Computed values

Task: estimate the PET-OMat-S (machine-learned potential) result for Hg7S5SeTe (R3m) (remark: without LO-TO splitting).
Answer: highest optical phonon frequency at Γ 267 1/cm

Task: estimate the DFT-LDA result for VCrPt6 (P4/mmm) ((001)-plane biaxial strain: -0.75%).
Answer: calculated band-gap energy 0.0 eV